low-cristobalite SiO2(101) (single-silanol coverage: 4.9 nm⁻²), band of the antisymmetric Mo-Cl stretch of Cl bonded to Mo (one mode per cell) at the reacting site before the step O-MoCl4* + H2O → O-MoCl3(OH)* + HCl (earlier: MoCl5 binds at O-H and loses Cl as HCl), 1.6 nm² supercell | r²SCAN+rVV10 (remark: not checked against measurements; less sure, as it couples to atoms that were held) | infrared intensity (per cell, field normal to the surface): 3.1 km/mol
antipolar orthorhombic Pbca HfO2 with a cerium cation fraction of 6.25%, Hf30Ce2O64 SQS supercell, one configuration, matched to the polar phase's (001) plane at -1% biaxial strain, own lowest-energy orientation | r²SCAN+rVV10 | mean Bader charge of Ce: 2.41 e | mean Bader charge of Hf: 2.73 e | mean Bader charge of O: -1.35 e
the reaction BHCl* → BH* + Cl* on Ru(0001) | rev-vdW-DF2 | B-Cl distance in the transition state (breaking bond): 2.40 Å | magnitude of the transition state's imaginary frequency (rigid slab): 147 cm-1 | net Bader charge on the adsorbate in the transition state: -0.39 e | zero-point correction to the forward barrier: -0.02 eV
amorphous indium gallium zinc oxide with an atomic ratio of In:Ga:Zn = 5:1:6, O atom (bonded to 1 In and 2 Zn; 3.02 Å from the defect) at an O vacancy (charge 0; the missing O was bonded to 1 In, 1 Ga and 1 Zn; nearest metals Ga at 1.5 Å, Zn at 1.7 Å, In at 2.4 Å, Zn at 3.2 Å and In at 3.7 Å) | HSE06 on r²SCAN geometries (remark: such values missed their lab check; a learned potential made the glass; the sign means little, as η is near 1) | quadrupole coupling C_Q of ¹⁷O: -2.64 MHz
low-density a-InGaZnO4 (ρ = 4.75 g/cm³), O atom (bonded to 1 In and 2 Zn; 1.58 Å from the defect) at interstitial H (charge -1; as a hydroxyl; nearest metals Ga at 2.4 Å, Zn at 2.5 Å, In at 2.5 Å, Zn at 3.0 Å and In at 3.0 Å) | LAK on r²SCAN geometries (remark: such values missed their lab check; a learned potential made the glass; it may ionize in a larger cell; metals trap two of the electrons, and in HSE06 such forms are almost never as stable as charge +1) | quadrupole coupling C_Q of ¹⁷O: 3.33 MHz
h-BN [P6_3/mmc, hexagonal], P interstitial defect (P_i) | G₀W₀@r²SCAN + r²SCAN+rVV10 relaxation energies (remark: a lower state may be missing; an unsure finite-size correction; the host's gap may be too narrow; not converged with the cell's size; not checked against measurements) | transition level above valence band (+3/+2): 0.66 eV
the transition state of the gas-phase reaction MoOCl4 + Si(OH)2(OSiH3)2 → MoO(OSi(OH)(OSiH3)2)Cl3 + HCl, singlet path; second reactant: a molecular model of a geminal silanol; surface modeled: silica | ωB97X-D3(BJ) | H-Cl distance (forming bond): 1.54 Å | H-Cl Mayer bond order (forming bond): 0.54
a-Al2O3 with F coverage of 7.2 nm⁻², Al atom (bonded to 2 C, and to F of the surface) of intact adsorbed AlEt3, θ = 0.90 nm⁻² | HSE06 ΔSCF on r²SCAN+rVV10 geometries (remark: its lab check passed, but had no case like this; one small patch, and a learned potential made the glass; the surface is metastable, as it has a lower form; partly dissociated, with a bond stretched by over 18%; its calibration, in a metal, may not carry over; a bond of the surface opens) | core-level Al 2p3/2 binding energy (from the vacuum level of the adsorbate-free surface, calibrated to one measured line): 80.41 eV